Simulation summary

r2SCAN+rVV10 predicts that a GaAs(110) slab with 8.9 HCl per nm² adsorbed on its originally bare surface (1.35 nm² cell) (remark: a rebuilt layer, which a real surface needn't reach; from a provisional projection) has an initial-state average ICOHP of the back bonds to As left unbroken, for surface Ga that gains 1 added Cl neighbors of -5.17 eV and a mean ICOHP per intact Ga–As back bond in the modified surface, surface Ga carrying 1 added Cl of -4.94 eV.